Simulation summary

rev-vdW-DF2 predicts that an ordered monolayer of the carboxylic acid C8H8O2 (R-COOH → RCOO* + H*, R = benzyl, H* on a surface anion) on bare wurtzite ZnO(10-10) (2.39 molecules per nm², 2 per cell) has an avg. no. of bonds to substrate of 2 per molecule and a mean bonding distance between oxygen in the molecule and zinc in the surface of 2.03 Å.
rev-vdW-DF2 gives an ordered monolayer of the thiol C2H6S (R-SH → RS* + ½ H2, R = ethyl) on bare Ir(111) substrate (packing density 3.93 molecules/nm², 1 per supercell) an avg. no. of bonds to substrate of 3 per molecule and a mean bonding distance between sulfur in the molecule and iridium in the surface of 2.56 Å.
rev-vdW-DF2 predicts that an ordered monolayer of the aminosilane C10H12F5NSi (O-H* + R-SiMe2(NMe2) → O-SiMe2R* + HNMe2, R = pentafluorophenyl) on hydroxylated α-quartz SiO₂(0001) (9.7 geminal silanols/nm²) (packing density 2.44 molecules/nm², 2 per supercell) has an avg. no. of bonds to substrate of 1 per molecule and a mean bonding distance between silicon in the molecule and oxygen in the surface of 1.69 Å.